## BaOsF6 (R-3m)
SevenNet-l3i5 (machine-learned potential) results
heat of formation: -2.62 eV atom⁻¹

## La3YAu4Pb4 (C2/m)
optB86b-vdW results
remark: doubtful: it includes the strain energy of another functional's geometry
heat of formation: -0.65 eV atom⁻¹

## Al3B4P5As2 (Imm2)
mBEEF results
heat of formation: -0.32 eV atom⁻¹

## ZrWGe (P4/nmm)
DFT (LDA) results
remark: doubtful: it includes the strain energy of another functional's geometry
heat of formation: -0.47 eV atom⁻¹